Simulation summary

crystal, symmetry, case, functional, mean strain normal to the load axis [%]
Sb4Te3, R-3m, -1.2% uniaxial strain along [0001], r²SCAN+D3(BJ), 0.263
NiCaSi2, "P63/mmc, #194", under uniaxial strain of +1% in the [0001] direction, r²SCAN, -0.114
Ti2Ni4ZnAl, P-3m1, -1.2% uniaxial strain along [1-100], r²SCAN, 0.399
Fe2YGeP, "I4mm, #107", under uniaxial strain of +2.4% in the [110] direction, r²SCAN, -0.583
t-hafnium dioxide, -, under uniaxial strain of +1.6% in the [110] direction, HSE06, -0.278
Co4HfGe6, "I-42m, #121", under uniaxial strain of +1% in the [110] direction, r²SCAN, -0.388
Zr3Sr4O10, "I4/mmm, #139", under uniaxial strain of +1% in the [110] direction, r²SCAN, -0.276
Fe4RuTi5, "P4/mmm, #123", under uniaxial strain of +1.6% in the [110] direction, r²SCAN, -0.444